Calculated properties

Calculations on AuLaO₂ (#166) with r2SCAN yield a net magnetic moment μ of 0.00 Bohr magnetons per atom.
With r2SCAN, we obtain for Cd₂GeP₄Si (#82) a V/N of 21.8 Å^3/atom.
Calculations on scandium sesquichloride (#12) with vdW-DF3-opt2 yield a V/N of 21.9 Å^3/atom.
Calculations on Ca₄IrO₆ (#167) with HSE06 yield a calculated VBM–CBM gap of 1.30 eV.